Relaxed structures from a DFT study of these cases:
- an O vacancy with added H near the interface of SiO2 on the polar faces of 4H-SiC
- an O vacancy near the interface of SiO2 on the polar faces of 4H-SiC

They can include metastable forms and reference structures, such as a clean host or a free molecule. Learned potentials proposed many of the starting structures, and made any amorphous part.

A periodic cell (C91H9O62Si120, net moment 1 μB), relaxed in HSE06:
282
Lattice="11.0972 0 0 -0.4268 11.089 0 -0.8096 0.6209 25.9901" pbc="T T T"
C 4.063 4.646 0.533
C 4.937 1.637 0.657
C 6.149 6.874 0.718
C 3.167 7.636 0.659
C 8.268 9.045 0.718
C 10.847 0.131 0.773
C 7.953 1.044 0.766
C 1.891 2.393 0.751
C 10.004 3.068 0.761
C 7.027 3.895 0.793
C 1.034 5.351 0.75
C 9.174 6.068 0.786
C 0.179 8.304 0.807
C 5.301 9.824 0.798
C 2.313 10.571 0.764
Si 3.631 2.905 1.244
Si 2.767 5.869 1.228
Si 0.61 3.622 1.324
Si 5.738 5.137 1.313
Si 7.027 10.334 1.299
Si 1.457 0.678 1.384
Si 6.592 2.181 1.374
Si 8.739 4.328 1.385
Si -0.213 6.581 1.403
Si 7.853 7.33 1.354
Si 4.872 8.098 1.353
Si 1.889 8.832 1.358
Si 9.982 9.515 1.383
Si 4.03 11.051 1.371
Si 9.633 1.384 1.5
C 3.623 2.908 3.168
C 0.622 3.632 3.225
C 5.733 5.123 3.209
C 2.774 5.86 3.158
C 7.878 7.33 3.236
C 4.882 8.084 3.233
C 1.905 8.819 3.241
C 7.034 10.323 3.208
C 4.035 11.046 3.249
C 1.47 0.683 3.261
C 9.605 1.406 3.333
C 6.592 2.162 3.253
C 8.738 4.368 3.259
C -0.222 6.586 3.271
C 10.001 9.536 3.262
Si 2.342 4.139 3.818
Si 4.459 6.354 3.845
Si 6.596 8.582 3.844
Si 6.17 0.439 3.871
Si 3.186 1.19 3.86
Si 0.215 1.92 3.907
Si 8.301 2.647 3.892
Si 5.31 3.399 3.853
Si 10.45 4.859 3.877
Si 7.444 5.604 3.856
Si 1.497 7.082 3.852
Si 9.588 7.814 3.883
Si 3.607 9.317 3.874
Si 0.619 10.041 3.883
Si 8.73 10.765 3.901
C 5.314 3.39 5.749
C 2.345 4.133 5.73
C 7.447 5.604 5.747
C 4.461 6.354 5.741
C 1.495 7.083 5.747
C 6.594 8.574 5.74
C 6.171 0.425 5.759
C 3.187 1.182 5.761
C 0.205 1.912 5.785
C 8.299 2.642 5.77
C 10.448 4.858 5.76
C 9.589 7.816 5.766
C 3.61 9.312 5.765
C 0.624 10.041 5.775
C 8.728 10.766 5.779
Si 1.484 0.68 6.4
Si 9.584 1.406 6.381
Si 6.588 2.146 6.378
Si 3.614 2.902 6.387
Si 0.643 3.639 6.376
Si 8.734 4.37 6.369
Si 5.735 5.12 6.365
Si 2.765 5.852 6.38
Si -0.213 6.586 6.366
Si 7.87 7.336 6.361
Si 4.889 8.077 6.376
Si 1.909 8.807 6.389
Si 10.013 9.54 6.396
Si 7.019 10.287 6.397
Si 4.039 11.035 6.393
C 8.736 4.364 8.247
C 5.731 5.119 8.245
C -0.208 6.588 8.242
C 7.866 7.34 8.236
C 1.482 0.679 8.289
C 9.582 1.399 8.253
C 6.585 2.133 8.259
C 3.617 2.893 8.285
C 0.649 3.636 8.254
C 2.763 5.849 8.278
C 4.891 8.073 8.268
C 1.91 8.804 8.278
C 10.015 9.542 8.28
C 7.018 10.288 8.287
C 4.038 11.029 8.288
Si 10.045 3.112 8.846
Si 6.997 3.864 8.834
Si 9.167 6.122 8.822
Si 7.879 0.925 8.914
Si 4.886 1.659 8.94
Si 1.913 2.409 8.923
Si 4.037 4.615 8.917
Si 1.057 5.353 8.908
Si 6.168 6.839 8.888
Si 3.192 7.573 8.915
Si 0.201 8.307 8.898
Si 8.3 9.053 8.901
Si 5.312 9.792 8.923
Si 2.334 10.53 8.914
Si -0.66 11.273 8.905
C 10.057 3.097 10.706
C 6.987 3.851 10.683
C 9.166 6.124 10.669
C 7.883 0.927 10.823
C 1.911 2.413 10.828
C 4.042 4.612 10.822
C 1.056 5.345 10.816
C 6.169 6.835 10.783
C 3.197 7.571 10.819
C 0.197 8.299 10.787
C 8.299 9.049 10.794
C 5.312 9.789 10.826
C 2.33 10.528 10.802
C -0.665 11.278 10.796
C 4.883 1.655 10.867
Si 8.737 4.358 11.088
Si 1.475 0.679 11.407
Si 6.61 2.168 11.448
Si 5.776 5.096 11.385
Si -0.254 6.564 11.392
Si 7.886 7.302 11.383
Si 1.9 8.802 11.415
Si 10.017 9.546 11.391
Si 7.024 10.283 11.438
Si 9.591 1.429 11.452
Si 3.604 2.904 11.5
Si 0.607 3.624 11.455
Si 2.768 5.846 11.452
Si 4.905 8.064 11.462
Si 4.024 11.002 11.48
C 8.744 4.338 12.811
C 1.479 0.677 13.264
C 5.822 5.081 13.264
C -0.281 6.531 13.291
C 7.905 7.268 13.277
C 1.882 8.796 13.289
C 10.019 9.557 13.259
C 7.024 10.28 13.326
C 9.586 1.452 13.429
C 6.625 2.177 13.379
C 0.567 3.625 13.409
C 2.788 5.858 13.356
C 4.923 8.055 13.404
C 4.021 10.98 13.403
C 3.585 2.92 13.463
Si 10.197 4.792 13.84
Si 7.642 5.436 13.786
Si 9.6 7.812 13.838
Si 8.36 2.881 13.87
Si 4.56 6.297 13.918
Si 1.424 7.071 13.89
Si 0.62 10.044 13.879
Si 8.733 10.773 13.928
Si 6.173 0.429 13.962
Si 3.162 1.145 13.966
Si 0.228 1.871 13.993
Si 5.353 3.414 13.956
Si 2.25 4.196 14.04
Si 6.669 8.525 13.956
Si 3.559 9.214 14.032
C 8.723 4.407 15.128
H 1.263 7.141 15.337
O 4.801 6.158 15.547
O 9.546 7.937 15.467
O 0.669 10.205 15.524
O 6.066 0.438 15.579
O 2.947 1.018 15.597
O 5.519 3.626 15.586
O 6.999 8.555 15.586
O 3.328 8.936 15.65
O 8.741 10.504 15.559
O 0.427 1.648 15.654
O 1.995 4.478 15.657
Si 8.495 8.992 16.121
Si 1.524 0.53 16.222
H 8.706 4.447 16.213
Si 5.191 4.91 16.513
Si 6.219 0.736 17.142
H 10.395 1.747 17.075
Si 2.406 5.13 17.09
O 2.446 6.743 17.079
Si 3.076 8.239 17.107
O 7.447 1.763 17.327
O 3.885 4.566 17.398
O 4.885 1.444 17.743
O 6.275 5.268 17.65
O 8.762 8.919 17.688
O 4.529 8.181 17.796
O 1.201 11.463 17.825
O 10.017 1.521 17.934
O 6.069 10.392 17.856
O 2.074 9.078 18.062
O 1.52 4.591 18.331
Si 8.61 2.126 18.385
O 8.718 3.746 18.527
Si 5.58 9.058 18.636
O 8.949 6.447 18.708
Si 8.392 7.957 18.926
Si 1.473 10.294 18.945
O 6.782 8.054 19.031
Si 4.553 2.204 19.139
Si 5.876 5.023 19.242
O 2.994 2.598 19.272
O 5.484 3.47 19.405
Si 8.693 5.045 19.493
Si 1.891 3.704 19.649
H 4.826 5.92 19.716
O 0.09 9.968 19.707
O 8.185 1.407 19.772
O 4.878 9.548 19.991
O 7.216 5.212 20.133
O 2.521 10.646 20.149
O 0.529 2.999 20.164
O 4.962 1.153 20.286
O 9.051 8.546 20.262
O 9.77 4.82 20.672
Si 4.064 10.754 20.666
Si 10.091 9.629 20.846
O 2.437 4.635 20.89
Si 8.681 1.116 21.274
Si -0.509 3.557 21.286
O 9.243 10.921 21.324
O 9.56 2.406 21.717
O 1.036 6.649 21.799
O -0.295 8.928 22.128
O 7.353 0.908 22.197
Si 1.645 5.198 22.195
O 4.515 10.669 22.22
O 0.424 4.147 22.489
Si 0.162 7.55 22.82
Si 5.618 11.529 23.056
O 10.016 6.635 23.311
O 2.496 5.449 23.553
O 5.222 1.589 23.805
Si 8.618 6.04 23.903
O 8.533 4.398 24.058
O 1.117 7.836 24.108
O 9.702 2.062 24.33
O 4.139 3.71 24.265
O 5.054 6.018 24.325
O 3.903 8.2 24.296
O 6.65 8.276 24.313
O 2.296 10.084 24.329
O 6.144 10.672 24.308
O -0.019 11.314 24.341
O 2.651 1.568 24.375
O 8.693 10.406 24.361
Si 3.673 5.176 24.64
Si 4.095 2.204 24.76
Si 5.286 7.539 24.847
Si 2.401 8.546 24.799
Si 7.297 9.707 24.861
Si 1.482 11.33 24.913
Si 9.611 11.668 24.902
Si 8.707 3.127 25.052
O 7.397 2.12 25.376
O 8.561 6.756 25.361
H 1.028 2.997 25.645
H 0.166 5.999 25.646
H 6.229 4.491 25.689
H -0.644 8.89 25.702
H 4.465 10.451 25.695

A periodic cell (C91H9O62Si120, charge -1), relaxed in HSE06:
282
Lattice="11.0972 0 0 -0.4268 11.089 0 -0.8096 0.6209 25.9901" pbc="T T T"
C 4.062 4.646 0.54
C 4.937 1.637 0.665
C 6.155 6.868 0.726
C 3.164 7.631 0.665
C 8.273 9.041 0.72
C 10.845 0.133 0.778
C 7.948 1.039 0.778
C 1.886 2.402 0.762
C 9.999 3.073 0.751
C 7.028 3.898 0.81
C 1.044 5.364 0.834
C 9.214 6.057 0.801
C 0.183 8.303 0.828
C 5.302 9.819 0.804
C 2.312 10.572 0.774
Si 3.623 2.914 1.245
Si 2.71 5.854 1.217
Si 0.627 3.686 1.312
Si 5.731 5.136 1.32
Si 7.876 7.314 1.343
Si 7.03 10.328 1.302
Si 1.456 0.689 1.386
Si 6.592 2.184 1.381
Si 8.745 4.33 1.397
Si -0.157 6.549 1.417
Si 4.868 8.087 1.353
Si 1.89 8.825 1.363
Si 9.989 9.509 1.388
Si 4.03 11.049 1.374
Si 9.637 1.396 1.497
C 3.624 2.91 3.175
C 0.619 3.617 3.248
C 5.738 5.124 3.222
C 2.799 5.867 3.188
C 7.886 7.327 3.236
C 4.887 8.084 3.24
C 7.037 10.321 3.213
C 1.471 0.682 3.269
C 9.606 1.407 3.337
C 6.594 2.163 3.263
C 8.743 4.366 3.274
C -0.226 6.598 3.307
C 1.909 8.818 3.252
C 10.002 9.538 3.272
C 4.037 11.046 3.255
Si 2.338 4.148 3.815
Si 6.601 8.578 3.84
Si 6.172 0.439 3.871
Si 3.186 1.193 3.859
Si 0.217 1.923 3.913
Si 8.305 2.648 3.895
Si 5.31 3.402 3.855
Si 10.462 4.862 3.881
Si 7.45 5.604 3.858
Si 4.464 6.354 3.856
Si 1.503 7.074 3.856
Si 9.593 7.813 3.891
Si 3.611 9.315 3.874
Si 0.623 10.039 3.883
Si 8.733 10.768 3.9
C 2.349 4.134 5.74
C 6.599 8.576 5.745
C 6.174 0.427 5.765
C 3.189 1.183 5.767
C 0.207 1.908 5.799
C 8.303 2.643 5.779
C 5.317 3.393 5.758
C 10.451 4.859 5.774
C 7.453 5.607 5.756
C 4.473 6.358 5.759
C 1.501 7.086 5.761
C 9.588 7.823 5.782
C 3.615 9.314 5.772
C 0.627 10.041 5.782
C 8.73 10.769 5.785
Si 1.486 0.68 6.401
Si 9.587 1.408 6.383
Si 6.591 2.149 6.378
Si 3.616 2.905 6.387
Si 0.647 3.64 6.376
Si 8.739 4.373 6.37
Si 5.741 5.123 6.369
Si 2.771 5.854 6.381
Si -0.21 6.59 6.365
Si 7.873 7.339 6.364
Si 4.895 8.079 6.379
Si 1.913 8.807 6.39
Si 10.016 9.543 6.398
Si 7.023 10.288 6.395
Si 4.041 11.037 6.392
C -0.205 6.592 8.25
C 7.868 7.343 8.244
C 1.486 0.681 8.296
C 9.584 1.401 8.261
C 6.588 2.136 8.265
C 3.62 2.896 8.291
C 0.652 3.638 8.262
C 8.739 4.367 8.256
C 5.736 5.121 8.255
C 2.767 5.851 8.286
C 4.895 8.077 8.276
C 1.914 8.808 8.286
C 10.018 9.547 8.288
C 7.021 10.29 8.292
C 4.041 11.032 8.293
Si 10.049 3.116 8.847
Si 7 3.867 8.837
Si 9.171 6.125 8.823
Si 7.882 0.928 8.914
Si 4.889 1.663 8.939
Si 1.917 2.412 8.923
Si 4.041 4.618 8.917
Si 1.06 5.356 8.908
Si 6.172 6.842 8.89
Si 3.196 7.576 8.915
Si 0.205 8.31 8.899
Si 8.304 9.056 8.902
Si 5.316 9.796 8.923
Si 2.338 10.533 8.915
Si -0.657 11.277 8.907
C 10.06 3.101 10.711
C 6.991 3.855 10.689
C 9.169 6.129 10.674
C 7.886 0.931 10.828
C 1.915 2.418 10.832
C 4.045 4.617 10.827
C 1.059 5.35 10.821
C 6.172 6.839 10.789
C 3.2 7.576 10.824
C 0.201 8.303 10.792
C 8.302 9.054 10.799
C 5.316 9.794 10.83
C 2.334 10.533 10.806
C -0.661 11.283 10.801
C 4.887 1.659 10.871
Si 8.74 4.362 11.09
Si 1.478 0.684 11.407
Si 6.613 2.172 11.45
Si 5.779 5.1 11.386
Si -0.25 6.568 11.393
Si 7.889 7.307 11.384
Si 1.904 8.807 11.416
Si 10.02 9.55 11.392
Si 7.027 10.288 11.438
Si 9.594 1.433 11.452
Si 3.608 2.909 11.499
Si 0.611 3.629 11.455
Si 2.771 5.851 11.451
Si 4.908 8.068 11.462
Si 4.028 11.007 11.479
C 8.747 4.343 12.814
C 1.482 0.684 13.266
C 5.825 5.086 13.268
C -0.278 6.536 13.295
C 7.908 7.274 13.281
C 1.885 8.802 13.292
C 10.023 9.563 13.263
C 7.027 10.285 13.328
C 9.589 1.458 13.432
C 6.628 2.183 13.384
C 0.57 3.631 13.411
C 2.791 5.865 13.358
C 4.926 8.061 13.405
C 4.024 10.986 13.403
C 3.589 2.927 13.464
Si 10.2 4.798 13.842
Si 7.646 5.441 13.788
Si 9.603 7.818 13.84
Si 8.363 2.887 13.872
Si 4.563 6.303 13.918
Si 1.427 7.077 13.891
Si 0.624 10.051 13.88
Si 8.736 10.778 13.928
Si 6.175 0.433 13.962
Si 3.166 1.152 13.963
Si 0.231 1.878 13.992
Si 5.355 3.42 13.958
Si 2.253 4.202 14.038
Si 6.671 8.53 13.956
Si 3.562 9.22 14.031
C 8.727 4.413 15.13
H 1.266 7.148 15.338
O 4.802 6.167 15.548
O 9.548 7.944 15.471
O 0.674 10.215 15.526
O 6.064 0.436 15.579
O 2.954 1.029 15.594
O 5.519 3.634 15.59
O 6.999 8.561 15.587
O 8.741 10.51 15.56
O 0.431 1.659 15.655
O 1.999 4.488 15.656
O 3.333 8.945 15.651
Si 8.495 8.999 16.121
Si 1.53 0.543 16.218
H 8.709 4.453 16.215
Si 5.192 4.92 16.514
Si 6.22 0.74 17.141
H 10.395 1.757 17.083
Si 2.407 5.14 17.089
O 2.447 6.754 17.081
Si 3.08 8.249 17.108
O 7.449 1.766 17.315
O 3.886 4.579 17.399
O 4.887 1.451 17.739
O 6.275 5.281 17.651
O 8.756 8.931 17.688
O 4.534 8.187 17.796
O 1.218 11.484 17.819
O 10.013 1.53 17.939
O 6.07 10.399 17.859
O 2.08 9.094 18.06
O 1.516 4.599 18.323
Si 8.603 2.136 18.383
O 8.707 3.758 18.508
Si 5.579 9.066 18.641
O 8.945 6.458 18.696
Si 8.393 7.968 18.929
Si 1.475 10.312 18.939
O 6.782 8.066 19.04
Si 4.557 2.211 19.136
Si 5.882 5.03 19.244
O 3.002 2.616 19.263
O 5.496 3.474 19.396
Si 8.697 5.054 19.481
Si 1.894 3.716 19.644
H 4.83 5.921 19.722
O 0.075 10 19.668
O 8.167 1.425 19.767
O 4.866 9.556 19.987
O 0.539 2.99 20.146
O 7.223 5.22 20.128
O 2.515 10.657 20.151
O 4.959 1.159 20.28
O 9.064 8.558 20.255
O 9.792 4.82 20.635
Si 4.059 10.763 20.672
Si -1 9.654 20.829
O 2.431 4.657 20.875
Si 8.669 1.129 21.271
Si -0.502 3.557 21.262
O 9.233 10.936 21.3
O 9.558 2.418 21.696
O 1.004 6.65 21.792
O -0.242 8.98 22.086
O 7.344 0.916 22.192
Si 1.643 5.216 22.192
O 4.513 10.677 22.22
O 0.428 4.146 22.46
Si 0.134 7.583 22.799
Si 5.619 11.527 23.069
O 9.865 6.784 23.183
O 2.506 5.46 23.533
O 5.223 1.583 23.817
O 8.438 4.407 24.041
O 1.097 7.842 24.082
O 9.655 2.047 24.319
O 4.111 3.702 24.258
Si 9.446 5.712 24.347
O 5.045 6.005 24.328
O 3.898 8.188 24.307
O 6.664 8.244 24.329
O 2.281 10.069 24.335
O 6.154 10.645 24.294
O -0.023 11.333 24.345
O 2.657 1.55 24.376
O 8.699 10.394 24.362
H -0.416 5.045 24.706
Si 3.662 5.173 24.651
Si 4.09 2.202 24.772
Si 2.386 8.527 24.806
Si 5.289 7.521 24.855
Si 7.308 9.68 24.862
Si 1.478 11.321 24.923
Si 9.602 11.668 24.91
Si 8.662 3.125 25.039
O 7.363 2.115 25.383
O 8.619 6.682 25.367
H 1.021 3.012 25.656
H 6.242 4.509 25.705
H -0.64 8.869 25.724
H 4.464 10.444 25.702

A periodic cell (C91H9O62Si120, charge -1), relaxed in HSE06:
282
Lattice="11.0972 0 0 -0.4268 11.089 0 -0.8096 0.6209 25.9901" pbc="T T T"
C 4.058 4.645 0.546
C 4.93 1.635 0.65
C 1.894 2.387 0.747
C 9.991 3.071 0.73
C 6.149 6.864 0.722
C 3.158 7.627 0.672
C 8.268 9.04 0.714
C 10.842 0.137 0.765
C 7.938 1.037 0.781
C 7.025 3.894 0.804
C 1.064 5.369 0.83
C 9.21 6.053 0.791
C 0.179 8.305 0.822
C 5.298 9.818 0.796
C 2.308 10.571 0.761
Si 3.561 2.882 1.21
Si 1.472 0.744 1.345
Si 0.66 3.578 1.273
Si 5.73 5.127 1.318
Si 2.785 5.866 1.274
Si 7.867 7.317 1.333
Si 4.871 8.092 1.348
Si 7.024 10.328 1.297
Si 6.576 2.18 1.376
Si 8.743 4.319 1.389
Si -0.196 6.583 1.44
Si 1.888 8.842 1.362
Si 9.984 9.526 1.378
Si 4.021 11.053 1.359
Si 9.635 1.389 1.484
C 3.636 2.91 3.177
C 0.614 3.637 3.225
C 5.737 5.123 3.219
C 2.789 5.862 3.193
C 7.886 7.324 3.227
C 4.885 8.083 3.234
C 1.907 8.818 3.249
C 7.035 10.32 3.208
C 4.035 11.045 3.245
C 1.468 0.671 3.261
C 9.607 1.409 3.326
C 6.592 2.163 3.259
C 8.741 4.367 3.265
C -0.218 6.591 3.3
C 10.001 9.538 3.263
Si 3.18 1.195 3.845
Si 2.341 4.126 3.81
Si 6.601 8.579 3.834
Si 6.168 0.439 3.863
Si 0.225 1.923 3.891
Si 8.303 2.645 3.885
Si 5.306 3.397 3.854
Si 10.458 4.853 3.878
Si 7.448 5.602 3.852
Si 4.469 6.353 3.855
Si 1.505 7.083 3.861
Si 9.59 7.818 3.883
Si 3.61 9.32 3.868
Si 0.622 10.048 3.877
Si 8.733 10.77 3.891
C 2.347 4.133 5.735
C 7.451 5.606 5.749
C 6.599 8.574 5.738
C 6.173 0.426 5.759
C 3.19 1.181 5.76
C 0.207 1.912 5.783
C 8.303 2.643 5.771
C 5.32 3.393 5.758
C 10.448 4.861 5.769
C 4.469 6.356 5.753
C 1.5 7.085 5.758
C 9.589 7.82 5.771
C 3.614 9.313 5.766
C 0.625 10.039 5.779
C 8.73 10.769 5.777
Si 1.486 0.681 6.389
Si 9.589 1.409 6.372
Si 6.592 2.148 6.373
Si 3.617 2.902 6.379
Si 0.645 3.639 6.369
Si 8.737 4.372 6.365
Si 5.741 5.12 6.364
Si 2.769 5.851 6.377
Si -0.211 6.588 6.363
Si 7.872 7.337 6.357
Si 4.894 8.079 6.372
Si 1.912 8.809 6.386
Si 10.016 9.543 6.391
Si 7.022 10.289 6.387
Si 4.04 11.038 6.385
C 8.738 4.366 8.249
C 5.736 5.122 8.249
C -0.206 6.592 8.245
C 7.869 7.342 8.237
C 1.485 0.681 8.288
C 9.585 1.401 8.252
C 6.589 2.135 8.26
C 3.62 2.895 8.285
C 0.651 3.638 8.255
C 2.767 5.851 8.28
C 4.895 8.077 8.269
C 1.914 8.808 8.28
C 10.017 9.546 8.28
C 7.021 10.29 8.284
C 4.041 11.031 8.287
Si 10.048 3.115 8.841
Si 7 3.866 8.831
Si 9.17 6.124 8.818
Si 7.883 0.928 8.907
Si 4.889 1.662 8.933
Si 1.916 2.411 8.916
Si 4.041 4.617 8.912
Si 1.059 5.355 8.902
Si 6.172 6.842 8.884
Si 3.195 7.576 8.91
Si 0.204 8.311 8.893
Si 8.303 9.056 8.895
Si 5.315 9.796 8.916
Si 2.337 10.534 8.908
Si -0.657 11.277 8.898
C 10.06 3.1 10.704
C 6.99 3.854 10.683
C 9.169 6.128 10.668
C 7.886 0.93 10.821
C 1.914 2.417 10.826
C 4.045 4.616 10.821
C 1.058 5.35 10.815
C 6.172 6.838 10.782
C 3.2 7.575 10.818
C 0.2 8.303 10.786
C 8.302 9.053 10.792
C 5.316 9.793 10.823
C 2.333 10.533 10.8
C -0.662 11.282 10.794
C 4.887 1.658 10.865
Si 8.74 4.361 11.083
Si 1.478 0.683 11.4
Si 9.594 1.433 11.445
Si 6.613 2.171 11.443
Si 0.61 3.628 11.448
Si 5.778 5.1 11.38
Si 2.771 5.85 11.445
Si -0.251 6.568 11.387
Si 7.889 7.306 11.378
Si 1.903 8.807 11.41
Si 10.02 9.55 11.385
Si 7.027 10.287 11.431
Si 3.607 2.908 11.493
Si 4.908 8.068 11.455
Si 4.027 11.006 11.472
C 8.747 4.343 12.807
C 1.481 0.683 13.26
C 5.825 5.086 13.261
C -0.278 6.536 13.289
C 7.908 7.273 13.274
C 1.885 8.801 13.286
C 10.022 9.563 13.256
C 7.027 10.284 13.321
C 9.589 1.457 13.426
C 6.628 2.182 13.377
C 0.57 3.631 13.405
C 2.791 5.864 13.352
C 4.926 8.061 13.399
C 4.024 10.985 13.396
C 3.588 2.926 13.459
Si 10.2 4.797 13.835
Si 7.645 5.441 13.781
Si 9.603 7.818 13.834
Si 8.363 2.886 13.865
Si 4.563 6.303 13.911
Si 1.427 7.077 13.885
Si 6.671 8.53 13.95
Si 0.623 10.05 13.874
Si 8.735 10.778 13.921
Si 6.175 0.432 13.955
Si 3.166 1.151 13.957
Si 0.23 1.877 13.986
Si 5.356 3.42 13.952
Si 2.253 4.201 14.033
Si 3.562 9.22 14.025
C 8.726 4.412 15.124
H 1.266 7.148 15.332
O 4.804 6.168 15.541
O 9.548 7.944 15.465
O 0.673 10.213 15.52
O 6.062 0.433 15.571
O 2.954 1.026 15.588
O 0.432 1.658 15.648
O 5.521 3.635 15.583
O 7 8.561 15.581
O 3.335 8.945 15.646
O 8.742 10.511 15.553
O 2 4.487 15.651
Si 8.495 9 16.115
Si 1.53 0.541 16.213
H 8.709 4.452 16.209
Si 5.195 4.921 16.507
Si 6.219 0.74 17.133
H 10.4 1.762 17.071
Si 2.41 5.141 17.083
O 2.45 6.755 17.073
Si 3.082 8.25 17.103
O 7.45 1.763 17.304
O 3.889 4.579 17.393
O 6.277 5.285 17.643
O 4.888 1.455 17.73
O 8.756 8.933 17.682
O 4.534 8.188 17.795
O 1.214 11.482 17.814
O 10.016 1.535 17.927
O 6.067 10.4 17.855
O 2.081 9.094 18.054
O 1.523 4.603 18.321
Si 8.604 2.134 18.372
O 8.703 3.756 18.499
Si 5.58 9.068 18.64
O 8.945 6.459 18.683
Si 8.395 7.968 18.922
Si 1.477 10.311 18.935
O 6.785 8.069 19.036
Si 4.563 2.213 19.129
Si 5.885 5.032 19.236
O 3.009 2.62 19.26
O 5.503 3.475 19.387
Si 8.697 5.054 19.468
Si 1.9 3.719 19.642
H 4.831 5.92 19.715
O 0.084 9.992 19.674
O 8.171 1.416 19.753
O 4.869 9.557 19.989
O 0.546 2.989 20.139
O 7.226 5.225 20.12
O 2.519 10.661 20.142
O 9.07 8.553 20.249
O 4.968 1.16 20.27
O 9.795 4.822 20.618
Si 4.061 10.767 20.67
Si -0.998 9.65 20.829
O 2.432 4.659 20.876
Si -0.5 3.556 21.248
Si 8.671 1.126 21.259
O 9.238 10.935 21.293
O 9.555 2.42 21.675
O 1 6.651 21.793
O -0.252 8.971 22.095
O 7.347 0.911 22.178
Si 1.64 5.212 22.192
O 4.507 10.688 22.219
O 0.416 4.153 22.451
Si 0.113 7.567 22.794
O 9.832 6.757 23.143
Si 5.62 11.539 23.062
O 2.49 5.469 23.539
O 5.25 1.616 23.799
O 8.369 4.392 24.025
O 1.048 7.789 24.117
O 2.703 1.493 24.314
O 9.604 2.035 24.283
O 4.093 3.702 24.251
Si 9.367 5.691 24.29
O 5.031 6.003 24.326
O 3.871 8.179 24.308
O 6.65 8.243 24.328
O 2.214 10.034 24.324
O 6.148 10.647 24.283
O -0.035 11.345 24.323
O 8.696 10.389 24.359
H -0.504 5.001 24.661
Si 3.647 5.167 24.654
Si 4.088 2.197 24.756
Si 2.356 8.51 24.807
Si 5.272 7.52 24.851
Si 7.302 9.684 24.855
Si 1.463 11.331 24.909
Si 9.597 11.679 24.898
Si 8.635 3.108 25.027
O 7.337 2.11 25.386
O 8.651 6.692 25.358
H 6.231 4.503 25.7
H 0.291 6.081 25.738
H -0.646 8.88 25.718
H 4.462 10.441 25.693
